First-principles data

| crystal | symmetry | functional | result |
|---|---|---|---|
| LaMgGa | Pnma | r²SCAN | mean Bader effective charge QB of La 1.22 e; mean Bader effective charge QB of Mg 1.32 e; mean Bader effective charge QB of Ga -2.53 e |
| C16H15IN2 | P-1 | r2SCAN+rVV10 | mean Bader effective charge QB of C 0.12 e; mean Bader effective charge QB of H 0.10 e; mean Bader effective charge QB of N -1.35 e; mean Bader effective charge QB of I -0.73 e |
| tetragonal Ge3InPd4Y2 | P-4m2, no. 115 | r²SCAN | mean Bader effective charge QB of Y 1.80 e; mean Bader effective charge QB of Pd -0.87 e; mean Bader effective charge QB of In 0.39 e; mean Bader effective charge QB of Ge -0.17 e |
| cubic AlO6Sr2V | Fm-3m, no. 225 | r²SCAN | mean Bader effective charge QB of Sr 1.62 e; mean Bader effective charge QB of Al 2.59 e; mean Bader effective charge QB of V 2.37 e; mean Bader effective charge QB of O -1.37 e |
| tetragonal Co4Y5Zr4 | I4/m, no. 87 | r²SCAN | mean Bader effective charge QB of Y 1.30 e; mean Bader effective charge QB of Zr 0.36 e; mean Bader effective charge QB of Co -1.99 e |
| Ag7Zn2Al3 | P2/m | r²SCAN | mean Bader effective charge QB of Ag -0.38 e; mean Bader effective charge QB of Zn 0.07 e; mean Bader effective charge QB of Al 0.84 e |
| tetragonal ordered Zr2Sn0.5Si0.5 | P4/mcc, no. 124 | r²SCAN | mean Bader effective charge QB of Zr 0.81 e; mean Bader effective charge QB of Sn -1.42 e; mean Bader effective charge QB of Si -1.80 e |
| cubic Fe3V | Fm-3m, no. 225 | r²SCAN | mean Bader effective charge QB of V 0.89 e; mean Bader effective charge QB of Fe -0.30 e |
| orthorhombic AlRh2Y2 | Immm, no. 71 | r²SCAN | mean Bader effective charge QB of Y 1.63 e; mean Bader effective charge QB of Rh -2.23 e; mean Bader effective charge QB of Al 1.19 e |
| PMCA CZTS | - | r²SCAN | mean Bader effective charge QB of Cu 0.53 e; mean Bader effective charge QB of Zn 0.94 e; mean Bader effective charge QB of Sn 1.53 e; mean Bader effective charge QB of S -0.89 e |
| tetragonal GeHfSe | P4/nmm, no. 129 | r²SCAN | mean Bader effective charge QB of Hf 1.79 e; mean Bader effective charge QB of Ge -0.66 e; mean Bader effective charge QB of Se -1.13 e |
| monoclinic ordered VI1.5Br1.5 | Pm, no. 6 | r2SCAN+U+rVV10 | mean Bader effective charge QB of V 1.52 e; mean Bader effective charge QB of I -0.43 e; mean Bader effective charge QB of Br -0.58 e |
| tetragonal As2Co2Sc | P4/nmm, no. 129 | r²SCAN | mean Bader effective charge QB of Sc 1.62 e; mean Bader effective charge QB of Co -0.21 e; mean Bader effective charge QB of As -0.61 e |
| tetragonal RuTa2W2 | I4/mmm, no. 139 | r²SCAN | mean Bader effective charge QB of Ta 0.98 e; mean Bader effective charge QB of W -0.36 e; mean Bader effective charge QB of Ru -1.25 e |
| tetragonal IrPt3Sc2Si4 | P-4m2, no. 115 | r²SCAN | mean Bader effective charge QB of Sc 1.68 e; mean Bader effective charge QB of Ir -1.48 e; mean Bader effective charge QB of Pt -2.17 e; mean Bader effective charge QB of Si 1.16 e |
| monoclinic ordered USe1.5S0.5 | C2/m, no. 12 | r2SCAN+rVV10 | mean Bader effective charge QB of U 2.02 e; mean Bader effective charge QB of Se -0.97 e; mean Bader effective charge QB of S -1.12 e |